Computed values

At the LAK on r²SCAN geometries level, an O atom (bonded to 1 Ga and 2 Zn; to 1 Ga and 3 Zn without the defect; 2.68 Å from the defect) at an O vacancy (charge +2; the missing O was bonded to 1 Ga and 2 Zn; nearest metals Zn at 2.6 Å, Zn at 2.8 Å, Zn at 2.9 Å, Ga at 2.9 Å and Ga at 3.5 Å) in amorphous InGaZnO₄ (a-InGaZnO₄) (remark: such values missed their lab check; a learned potential made the glass) shows a ¹⁷O C_Q of 4.18 MHz.